Calculated properties

| crystal | functional | distance to the nearest Pd atom at the step's foot [angstrom] | net Bader charge at the bottom of the step [e] | size of the Hirshfeld local spin moment at the step foot [μ_B] |
|---|---|---|---|---|
| a single Ni adatom at an A step (with a square microfacet) of Pd(111) | DFT (PBEsol) | 2.41 | 0.28 | 1.05 |